{"formula": "the gas-phase dissociative ionization e⁻ + HfCl2(NEt2) → HfCl(NEt2)⁺ (rearranged) + Cl + 2 e⁻", "xc": "B2GP-PLYP-D3(BJ)//ωB97X-D3(BJ)", "remark": "not checked against measurements", "0 K thermochemical threshold energy [eV]": 11.26}
{"formula": "gas-phase dissociative electron attachment e⁻ + AgCl(CNMe) → AgCl + CNMe⁻ (as loosely held pieces)", "case": "CNMe: methyl isocyanide", "xc": "r2SCAN-D4//ωB97X-D3(BJ)", "remark": "not checked against measurements", "0 K thermochemical threshold energy [eV]": 1.96}
{"formula": "the gas-phase dissociative ionization e⁻ + WO2(OH) → WO2 + OH⁺ + 2 e⁻", "xc": "B2GP-PLYP-D3(BJ)//ωB97X-D3(BJ)", "remark": "not checked against measurements", "0 K thermochemical threshold energy [eV]": 18.26}
{"formula": "gas-phase dissociative electron attachment e⁻ + HfCl4(SMe2) → HfCl3(SMe2) + Cl⁻", "xc": "B2GP-PLYP-D3(BJ)//ωB97X-D3(BJ)", "remark": "not checked against measurements", "0 K thermochemical threshold energy [eV]": 1.69}
{"formula": "the gas-phase dissociative ionization e⁻ + Ti(NH2)(NMe2) → Ti(NMe2)⁺ + NH2 + 2 e⁻", "xc": "B2GP-PLYP-D3(BJ)//ωB97X-D3(BJ)", "remark": "not checked against measurements; a structure keeps a stray imaginary mode; an electronic state is unsure", "0 K thermochemical threshold energy [eV]": 9.99}
{"formula": "the gas-phase dissociative ionization e⁻ + SiF(OH)2 → SiF(OH) + OH⁺ + 2 e⁻", "xc": "r2SCAN-D4//ωB97X-D3(BJ)", "remark": "not checked against measurements", "0 K thermochemical threshold energy [eV]": 16.60}
{"formula": "the gas-phase ion-pair formation e⁻ + TaHF → TaH⁺ + F⁻ + e⁻", "xc": "PBE0-D3(BJ)//ωB97X-D3(BJ)", "remark": "not checked against measurements; a ground state's spin is unsure", "0 K thermochemical threshold energy [eV]": 10.35}
{"formula": "the gas-phase dissociative ionization e⁻ + HfF4(CO) → HfF4 + CO⁺ + 2 e⁻", "xc": "ωB97M-V//ωB97X-D3(BJ)", "remark": "not checked against measurements", "0 K thermochemical threshold energy [eV]": 14.51}
{"formula": "gas-phase ion-pair formation e⁻ + GeH2MeCl → GeH2Cl⁻ + CH3⁺ + e⁻", "xc": "CCSD(T)//ωB97X-D3(BJ)", "remark": "not checked against measurements", "0 K thermochemical threshold energy [eV]": 10.91}
{"formula": "the gas-phase dissociative ionization e⁻ + Ta(O)Me → TaMe⁺ + O + 2 e⁻", "xc": "r2SCAN-D4//ωB97X-D3(BJ)", "remark": "not checked against measurements", "0 K thermochemical threshold energy [eV]": 14.97}
{"formula": "dissociative electron ionisation of an isolated ZnHI molecule giving neutral ZnI, H⁺ and 2 outgoing electrons", "xc": "CCSD(T)//ωB97X-D3(BJ)", "remark": "not checked against measurements", "0 K thermochemical threshold energy [eV]": 16.87}
{"formula": "gas-phase DEA reaction BOCl + e⁻ → BCl⁻ + O", "xc": "PBE0-D3(BJ)//ωB97X-D3(BJ)", "remark": "not checked against measurements", "0 K thermochemical threshold energy [eV]": 8.12}
{"formula": "the gas-phase dissociative electron attachment e⁻ + InF(NH2) → InF⁻ + NH2", "xc": "CCSD(T)//ωB97X-D3(BJ)", "remark": "not checked against measurements", "0 K thermochemical threshold energy [eV]": 0.57}
{"formula": "Br⁻ production by DEA to gas-phase CClBrI with CClI as the neutral fragment", "xc": "ωB97M-V//ωB97X-D3(BJ)", "remark": "not checked against measurements", "0 K thermochemical threshold energy [eV]": -0.93}
{"formula": "reaction CF2I(g) + e⁻ → CFI⁺(g) + F(g) + 2e⁻", "xc": "CCSD(T)//ωB97X-D3(BJ)", "remark": "not checked against measurements", "0 K thermochemical threshold energy [eV]": 13.37}
{"formula": "gas-phase dissociative electron attachment e⁻ + SiCl3(NEt2) → SiCl2(NEt2) + Cl⁻", "xc": "ωB97M-V//ωB97X-D3(BJ)", "remark": "not checked against measurements", "0 K thermochemical threshold energy [eV]": 1.24}
{"formula": "gas-phase dissociative electron attachment e⁻ + hmds → (CH3)2SiNSi(CH3)3 + CH3⁻", "case": "parent molecule: bis(trimethylsilyl)aminyl radical", "xc": "r2SCAN-D4//ωB97X-D3(BJ)", "remark": "not checked against measurements", "0 K thermochemical threshold energy [eV]": 1.71}
{"formula": "gas-phase DEA reaction CoCl2 + e⁻ → CoCl⁻ + Cl", "xc": "CCSD(T)//ωB97X-D3(BJ)", "remark": "not checked against measurements", "0 K thermochemical threshold energy [eV]": 2.85}
{"formula": "the gas-phase ion-pair formation e⁻ + HfCl3(NMe2) → HfCl3⁺ + NMe2⁻ + e⁻", "xc": "B2GP-PLYP-D3(BJ)//ωB97X-D3(BJ)", "remark": "not checked against measurements", "0 K thermochemical threshold energy [eV]": 11.62}
{"formula": "gas-phase ion-pair formation e⁻ + GaMe2(OH) → GaMe(OH)⁺ + CH3⁻ + e⁻", "xc": "PBE0-D3(BJ)//ωB97X-D3(BJ)", "remark": "not checked against measurements", "0 K thermochemical threshold energy [eV]": 9.87}
{"formula": "gas-phase dissociative electron attachment e⁻ + TiCp2Cl2 → TiCpCl2 + Cp⁻", "xc": "ωB97M-V//ωB97X-D3(BJ)", "remark": "not checked against measurements", "0 K thermochemical threshold energy [eV]": 0.37}
{"formula": "GaI3⁻ production from (GaI3)2(g) by electron attachment with loss of neutral GaI3", "xc": "PBE0-D3(BJ)//ωB97X-D3(BJ)", "remark": "not checked against measurements", "0 K thermochemical threshold energy [eV]": -1.29}
{"formula": "the gas-phase dissociative electron attachment e⁻ + Mg(OH)(OEt) → Mg(OH)⁻ + OEt", "xc": "CCSD(T)//ωB97X-D3(BJ)", "remark": "not checked against measurements; a structure keeps a stray imaginary mode", "0 K thermochemical threshold energy [eV]": 3.00}
{"formula": "gas-phase dissociative electron attachment e⁻ + ReO2Me → Re(O)Me + O⁻", "xc": "ωB97M-V//ωB97X-D3(BJ)", "remark": "not checked against measurements", "0 K thermochemical threshold energy [eV]": 5.22}